Compound	Space group	Theory	Result	lab value
NaTlV<sub>2</sub>Cl<sub>8</sub>	R-3	r²SCAN+U+rVV10	effective valence band density of states (300 K) 9e+20 cm⁻³; valence-band separation E<sub>v1</sub> − E<sub>v2</sub> within the VBM spin channel 0.00 eV; energy distance to the opposite-spin VBM 1.65 eV	-
HgS (mercury sulfide)	Pm-3n	r²SCAN+rVV10	enthalpy of formation -0.07 eV per atom	HgS (α (cinnabar), P3121): formation enthalpy = -58.2 kJ/mol (298 K)
Ca<sub>2</sub>IrGa<sub>6</sub>	C2/m	r2SCAN	EFG V<sub>zz</sub> (Ca) 0.98 ×10²¹ V/m²; asymmetry parameter of the electric field gradient at Ca 0.57; size of the Ca NMR quadrupolar coupling C<sub>Q</sub> 0.970 MHz; highest NQR transition frequency for Ca 0.201 MHz	-
Cs3Ac(AsO4)2	P-3m1	r2SCAN	E above hull 1 meV/atom; E<sub>coh</sub> 4.63 eV per atom; calculated density 5.13 g/cm³; formation energy per atom including spin-orbit coupling -2.194 eV per atom	-
Ba<sub>3</sub>PbV<sub>4</sub>O<sub>14</sub>	P-1	r2SCAN	volume 16.1 Å³/atom	-
C<sub>10</sub>H<sub>12</sub>N<sub>6</sub>O	C2/c	r²SCAN+rVV10	calculated band gap 1.94 eV	-
KSnVTe<sub>4</sub>	Pm	r²SCAN+rVV10	E above hull 80 meV/atom; E<sub>coh</sub> 3.32 eV per atom; calculated density 4.97 g/cm³; formation energy per atom including spin-orbit coupling -0.551 eV per atom	-
Zn(HSeO<sub>3</sub>)<sub>2</sub>·2H<sub>2</sub>O	P2<sub>1</sub>/c	r²SCAN+rVV10 shifted to the HSE06 gap	refractive index at 45° from [001] at a wavelength of 589 nm 1.69; refractive index along the b axis at 589 nm 1.79; index of refraction at 14° to the a-axis for a wavelength of 589 nm 1.80	-
AgCo<sub>5</sub>S<sub>8</sub>	F-43m	r2SCAN	Ag 4d electron count per atom (filled states) 9.6; silver 4d band centre (filled states only, Fermi level at zero) -4.37 eV; Co 3d electron count per atom (filled states) 7.6; cobalt 3d band centre (filled states only, Fermi level at zero) -1.93 eV; S 3p electron count per atom (filled states) 4.6; sulfur 3p band centre (filled states only, Fermi level at zero) -3.94 eV	-
PuHBrCl	R3m	r²SCAN+rVV10	electron effective mass m<sub>n</sub>* (density of states) 23 m0; electron effective density of states (Nc) at 300 K 2.7e+21 cm⁻³; energy offset of the next same-spin conduction band 0.00 eV; effective mass (holes) 34 m0; density-of-states mass m<sub>d</sub>* for holes 18 m0; effective valence band density of states (300 K) 1.9e+21 cm⁻³	-
Cs<sub>2</sub>Sn<sub>2</sub>Se<sub>5</sub>	C2/c	r²SCAN+rVV10	EFG V<sub>zz</sub> (Cs) -4.62 ×10²¹ V/m²; asymmetry parameter of the electric field gradient at Cs 0.97; size of the Cs NMR quadrupolar coupling C<sub>Q</sub> 0.383 MHz; highest NQR transition frequency for Cs 0.074 MHz; EFG V<sub>zz</sub> (Sn) -5.81 ×10²¹ V/m²; asymmetry parameter of the electric field gradient at Sn 0.53	-
SmNi2B2	C2/c	r2SCAN	incompressibility 169 GPa	-